{"compound": "c-HfO2 (111) slab in vacuum (Fm-3m, 3 cation layers)", "system": "clean slab with symmetry constraints", "method": "LDA on r²SCAN+rVV10 geometries", "remark": "not checked against measurements; keeps its phase only while its symmetry is held", "surface energy per unit area (mean of both faces) [J/m^2]": 1.31, "energy above the bulk monoclinic (P21/c) polymorph [meV per cation]": 763.6, "vacuum-level difference ΔE_vac between the two sides (absolute value) [eV]": 0.00}
{"compound": "polar o-phase (Pca21) Hf0.5Zr0.5O2 (100) film with 6 layers of metal ions and vacuum on both sides", "system": "polarization along the c axis, alternating Hf/Zr layers, coverage of 3 H2O per 26 Å² on each surface", "method": "r²SCAN+rVV10", "remark": "this method missed its lab check", "surface energy per unit area (mean of both faces, relative to the crystal and free H2O at 0 K) [J/m^2]": -0.53, "reaction energy per H2O taken up by the bare film (negative if exothermic) [eV]": -1.277}
{"compound": "a free-standing (001) film of 2 cation layers cut from tetragonal (P42/nmc) ZrO2", "system": "indexed on a 3.6 × 3.6 × 5.2 Å cell, bare", "method": "PBEsol on r²SCAN+rVV10 geometries", "remark": "not checked against measurements", "surface energy per unit area (mean of both faces) [J/m^2]": 1.25, "energy above the bulk monoclinic (P21/c) polymorph [meV per cation]": 1085.0, "bulk energy difference ΔE, parent phase minus monoclinic (P21/c) phase [meV per cation]": 78.7, "vacuum-level difference ΔE_vac between the two sides (absolute value) [eV]": 0.00}
{"compound": "unsupported slab model of β-Ga2O3(-201) built from 6 cation layers of the C2/m crystal", "system": "indices based on a 12.2 × 3.0 × 5.8 Å unit cell, +2% in-plane biaxial strain, no adsorbates", "method": "r²SCAN on r²SCAN+rVV10 geometries", "remark": "not checked against measurements", "surface energy per unit area (mean of both faces, relative to the equally strained crystal) [J/m^2]": 0.96, "energy relative to the bulk β (C2/m) phase without strain [meV per cation]": 250.6, "energy of the equally strained crystal that it was cut from relative to the bulk β (C2/m) phase without strain [meV per cation]": 17.5, "vacuum-level difference ΔE_vac between the two sides (absolute value) [eV]": 0.00}